First-principles data

gas-phase dissociation SnMe3(OCH2CF3)⁻ → SnMe2(OCH2CF3) + CH3⁻ by ωB97M-V//ωB97X-D3(BJ) (remark: not checked against measurements; the ion is at best metastable; a dipole-bound anion wouldn't show in this basis) → dissociation energy at 0 K 2.91 eV
gas-phase release of a singly charged chlorine cation from CaCl2⁺ to form CaCl by ωB97M-V//ωB97X-D3(BJ) (remark: not checked against measurements) → dissociation energy at 0 K 8.29 eV
unimolecular decomposition of the free RuFCl cation to F + RuCl⁺ by ωB97M-V//ωB97X-D3(BJ) (remark: not checked against measurements) → dissociation energy at 0 K 2.92 eV
gas-phase dissociation Se(OH)(OMe)⁺ → Se(OH) + OCH3⁺ (rearranged) by ωB97M-V//ωB97X-D3(BJ) (remark: not checked against measurements) → dissociation energy at 0 K 1.09 eV
bond cleavage in gaseous NbOF2⁻ yielding NbOF⁻ and a neutral F atom by ωB97M-V//ωB97X-D3(BJ) (remark: not checked against measurements; a ground state's spin is unsure) → dissociation energy at 0 K 6.56 eV
the gas-phase dissociation CH2=CMeCOOMe⁺ → CH3C(CH2)C(O)OCH2⁺ + H, parent molecule: methyl methacrylate by ωB97M-V//ωB97X-D3(BJ) (remark: not checked against measurements) → dissociation energy at 0 K 1.80 eV
gas-phase release of a singly charged hydrogen cation from SiH3(CF3)⁺ to form SiH2(CF3) by ωB97M-V//ωB97X-D3(BJ) (remark: not checked against measurements; the ion is at best metastable) → dissociation energy at 0 K 6.61 eV
removal of one neutral hydrogen atom from a free, rearranged YH2(NH2)⁺ ion to leave YH(NH2)⁺ by ωB97M-V//ωB97X-D3(BJ) (remark: not checked against measurements) → dissociation energy at 0 K 1.92 eV
gas-phase dissociation 2-C4F6⁻ → CF3CCCF2 + F⁻, parent molecule: hexafluoro-2-butyne by ωB97M-V//ωB97X-D3(BJ) (remark: not checked against measurements) → dissociation energy at 0 K 2.48 eV
gas-phase dissociation RuEt(CO)2⁻ → Ru(CO)2⁻ + C2H5 by ωB97M-V//ωB97X-D3(BJ) (remark: not checked against measurements; unsure, as CCSD(T) disagrees) → dissociation energy at 0 K 2.95 eV
gas-phase dissociation ZnMe(SiMe3)⁻ → Zn(SiMe3)⁻ + CH3 by ωB97M-V//ωB97X-D3(BJ) (remark: not checked against measurements; the ion is at best metastable) → dissociation energy at 0 K 1.85 eV
unimolecular decomposition of the free AlCl2(OSiH3) cation to Cl + AlCl(OSiH3)⁺ by ωB97M-V//ωB97X-D3(BJ) (remark: not checked against measurements) → dissociation energy at 0 K 1.73 eV
gas-phase dissociation InMe2(OtBu)⁺ → InMe(OtBu) + CH3⁺ by ωB97M-V//ωB97X-D3(BJ) (remark: not checked against measurements) → dissociation energy at 0 K 4.36 eV
removal of one neutral OAc fragment from the free Rh(OAc)2⁻ ion to leave Rh(OAc)⁻ by ωB97M-V//ωB97X-D3(BJ) (remark: not checked against measurements; a ground state's spin is unsure) → dissociation energy at 0 K 4.94 eV
gas-phase dissociation NbO(OMe)⁻ → Nb(OMe)⁻ + O by ωB97M-V//ωB97X-D3(BJ) (remark: not checked against measurements; a ground state's spin is unsure) → dissociation energy at 0 K 7.76 eV
the gas-phase dissociation RhCp(C2Me2)(CO)⁻ (rearranged) → Rh(C2Me2)(CO)⁻ + Cp, C2Me2: 2-butyne by ωB97M-V//ωB97X-D3(BJ) (remark: not checked against measurements) → dissociation energy at 0 K 2.02 eV
gas-phase dissociation 2-C5F8⁺ → CF3CF2CCCF2⁺ + F, parent molecule: octafluoro-2-pentyne by ωB97M-V//ωB97X-D3(BJ) (remark: not checked against measurements) → dissociation energy at 0 K 1.77 eV
the gas-phase dissociation SiCl2(OH2)⁻ (in loosely held pieces) → SiCl(OH2) + Cl⁻ by ωB97M-V//ωB97X-D3(BJ) (remark: not checked against measurements) → dissociation energy at 0 K 2.00 eV
gas-phase dissociation HfBr(NMe2)2⁻ → Hf(NMe2)2 + Br⁻ by ωB97M-V//ωB97X-D3(BJ) (remark: not checked against measurements) → dissociation energy at 0 K 1.66 eV
gas-phase dissociation NSi2H6⁺ (rearranged) → SiH3N + SiH3⁺, parent molecule: disilylaminyl radical by ωB97M-V//ωB97X-D3(BJ) (remark: not checked against measurements) → dissociation energy at 0 K 6.31 eV
gas-phase dissociation PdCp(OH)⁻ → PdCp + OH⁻ by ωB97M-V//ωB97X-D3(BJ) (remark: not checked against measurements; a structure keeps a stray imaginary mode) → dissociation energy at 0 K 2.71 eV
gas-phase dissociation SbH2Ph⁺ → SbHPh + H⁺ by ωB97M-V//ωB97X-D3(BJ) (remark: not checked against measurements) → dissociation energy at 0 K 7.81 eV
gas-phase dissociation CF3CH2OCF2CHF2⁻ (in loosely held pieces) → CHF2CFOCH2CF3⁻ (as loosely held pieces) + F, parent molecule: 1,1,2,2-tetrafluoroethyl 2,2,2-trifluoroethyl ether by ωB97M-V//ωB97X-D3(BJ) (remark: not checked against measurements) → dissociation energy at 0 K 2.76 eV
the gas-phase dissociation Co(allyl)(CO)3⁻ (rearranged) → Co(allyl)(CO)2⁻ + CO by ωB97M-V//ωB97X-D3(BJ) (remark: not checked against measurements; the double hybrid and the other functionals disagree) → dissociation energy at 0 K 0.72 eV
removal of one neutral CF3 fragment from the free SeH(CF3)⁻ ion to leave SeH⁻ by ωB97M-V//ωB97X-D3(BJ) (remark: not checked against measurements) → dissociation energy at 0 K 0.84 eV
gas-phase dissociation RhCp(PMe3)⁺ → Rh(PMe3) + Cp⁺ by ωB97M-V//ωB97X-D3(BJ) (remark: not checked against measurements) → dissociation energy at 0 K 5.55 eV
the gas-phase dissociation SiMe2(iBu)⁻ → SiMe2 + iBu⁻ by ωB97M-V//ωB97X-D3(BJ) (remark: not checked against measurements) → dissociation energy at 0 K 3.41 eV
gas-phase dissociation TiF4(C2H4)⁺ (in loosely held pieces) → TiF3(C2H4)⁺ + F by ωB97M-V//ωB97X-D3(BJ) (remark: not checked against measurements) → dissociation energy at 0 K 3.03 eV
FeBr(CO)3⁺ + CO dissociation channel of isolated FeBr(CO)4⁺ by ωB97M-V//ωB97X-D3(BJ) (remark: not checked against measurements; far from the other functionals; a ground state's spin is unsure) → dissociation energy at 0 K 0.44 eV
the gas-phase dissociation SbClBr⁻ → SbBr⁻ + Cl by ωB97M-V//ωB97X-D3(BJ) (remark: not checked against measurements; a ground state's spin is unsure) → dissociation energy at 0 K 3.46 eV
the gas-phase dissociation In(OiPr)2⁺ → In(OiPr)⁺ + OiPr by ωB97M-V//ωB97X-D3(BJ) (remark: not checked against measurements; the ion is at best metastable) → dissociation energy at 0 K 2.53 eV
gas-phase dissociation GeH2Me⁻ → GeH2 + CH3⁻ by ωB97M-V//ωB97X-D3(BJ) (remark: not checked against measurements) → dissociation energy at 0 K 3.45 eV